- TiNiCuZn (F-43m), Zr substituting for Ti, 1 in 8: r²SCAN near-Fermi-level density of states (DOS, window half-width ≈ 0.4 eV) 0.669 states/eV per atom
- Zn2Ag2Ca (I4/mmm): rMS-RPBEl near-Fermi-level density of states (DOS, window half-width ≈ 0.4 eV) 0.416 states/eV per atom
- CuScGe (P-62m), In-for-Ge substitution (next to 6 Cu and 3 Sc), 16.7% In-doped: AM05 near-Fermi-level density of states (DOS, window half-width ≈ 0.4 eV) 0.342 states/eV per atom
- Zr5N5O2 (C2/m), neutral C at an interstitial site, 36 atoms per supercell: HSE near-Fermi-level density of states (DOS, window half-width ≈ 0.4 eV) 0.070 states/eV per atom
- La8Ge5Bi (I-4), neutral Ge-site vacancy (site 1 of 2), 28 atoms per supercell: r2SCAN+SOC near-Fermi-level density of states (DOS, window half-width ≈ 0.4 eV) 0.791 states/eV per atom
- Ta2NbHfC4 (P-1): GGA-PBEsol near-Fermi-level density of states (DOS, window half-width ≈ 0.4 eV) 0.304 states/eV per atom
- Ag15In4Bi (P4/mmm), neutral Ag vacancy (site 2 of 6), 40-atom cell: GGA-PBEsol near-Fermi-level density of states (DOS, window half-width ≈ 0.4 eV) 0.324 states/eV per atom
- Al4Ga3ZnLa2 (P-4m2): WC near-Fermi-level density of states (DOS, window half-width ≈ 0.4 eV) 0.409 states/eV per atom
- PdCu5Zn6 (Cmmm), neutral C interstitial, 36-atom cell: GGA-PBEsol near-Fermi-level density of states (DOS, window half-width ≈ 0.4 eV) 0.274 states/eV per atom
- AlCu7Ni6 (Amm2), Au-for-Ni substitution (site 6 of 6), 8.33% Au-doped: GGA-PBEsol near-Fermi-level density of states (DOS, window half-width ≈ 0.4 eV) 0.895 states/eV per atom, spin polarization near EF -7.21 %, total spin moment per cell 0.752 μ_B, highest spin moment of any atom 0.188 μ_B
- Hf8CN7 (P2/m), neutral N-site vacancy (site 3 of 5), 32 atoms per supercell: GGA-PBEsol near-Fermi-level density of states (DOS, window half-width ≈ 0.4 eV) 0.259 states/eV per atom
- Cu3Co2Ti3 (P-62m): r2SCAN+SOC near-Fermi-level density of states (DOS, window half-width ≈ 0.4 eV) 0.629 states/eV per atom
- Al3Rh4Mg (P4/mmm): GGA-PBEsol near-Fermi-level density of states (DOS, window half-width ≈ 0.4 eV) 0.182 states/eV per atom
- ZnCu2Sr2 (C2/m), Li-for-Cu substitution, site fraction 1/14: SOGGA near-Fermi-level density of states (DOS, window half-width ≈ 0.4 eV) 0.558 states/eV per atom
- RhIr4Y2B4 (Fmmm): LDA (remark: doubtful: the average over energy may be far from the value at the Fermi level itself, and can even change the other way) near-Fermi-level density of states (DOS, window half-width ≈ 0.4 eV) 0.280 states/eV per atom
- Zr7Sc (Immm): SOGGA near-Fermi-level density of states (DOS, window half-width ≈ 0.4 eV) 1.095 states/eV per atom
- Ru3TiO8 (P2/m): r²SCAN near-Fermi-level density of states (DOS, window half-width ≈ 0.4 eV) 0.582 states/eV per atom
- TaGe2 (P6222): GGA-PBEsol near-Fermi-level density of states (DOS, window half-width ≈ 0.4 eV) 0.326 states/eV per atom
- ZrW2 (P63/mmc): rMS-RPBEl near-Fermi-level density of states (DOS, window half-width ≈ 0.4 eV) 0.571 states/eV per atom
- AlTiLa3S7 (P6_3): WC near-Fermi-level density of states (DOS, window half-width ≈ 0.4 eV) 0.289 states/eV per atom, spin polarization near EF 60.02 %, highest spin moment of any atom 1.201 μ_B
- AlIrBa2 (R3m): rMS-RPBEl near-Fermi-level density of states (DOS, window half-width ≈ 0.4 eV) 0.912 states/eV per atom
- InZnLa (P6_3mc), Hg-for-In substitution, site fraction 1/8: HSE near-Fermi-level density of states (DOS, window half-width ≈ 0.4 eV) 0.416 states/eV per atom
- Ni3Ti3HfSi5 (Pm): HSE near-Fermi-level density of states (DOS, window half-width ≈ 0.4 eV) 0.469 states/eV per atom
- AlB2-type MgB2 (P6/mmm): vdW-DF near-Fermi-level density of states (DOS, window half-width ≈ 0.4 eV) 0.233 states/eV per atom